First-principles data

r2SCAN predicts that EuRhGa₃ [Cmcm] has a bulk modulus of 88 GPa.
PBE predicts that EuSO4 [Cmcm] has a largest atomic moment of 6.75 μB, a magnetisation of 0.83 T and a lead of parallel spins over the best other order of 0.0 meV per magnetic atom.